Calculated properties

PBE0-D3(BJ) gives the gas-phase reaction Co(OAc)2 → Co(OAc) + OAc a Co-O bond length to the leaving ligand in the reactant of 2.007 Å, a total Wiberg-Mayer bond order to the leaving ligand of 0.58, a Bader fragment charge of the leaving ligand before dissociation of -0.68 e and an electronic bond dissociation energy without fragment relaxation of 486 kJ mol⁻¹.
PBE0-D3(BJ) gives the gas-phase reaction Co(acac)3 → Co(acac)2 + acac (acac: acetylacetonato) a Co-O bond length to the leaving ligand in the reactant of 1.875 Å, a total Wiberg-Mayer bond order to the leaving ligand of 0.80, a Bader fragment charge of the leaving ligand before dissociation of -0.53 e and an electronic bond dissociation energy without fragment relaxation of 327 kJ mol⁻¹.